Simulation summary

Within r2SCAN, ScHf3Pt2 (Pmc21) is found to have a volume of 20 Å3/atom.